DFT results

Calculations on cubic CoInMn2 (space group F-43m) (biaxial ε∥ = +2.4%, (001) plane) with PBEsol+DMFT yield a maximum long-time d-shell magnetic moment in the paramagnetic phase of 3.335 μB and a largest equal-time local magnetic moment of any d shell of 3.541 μB.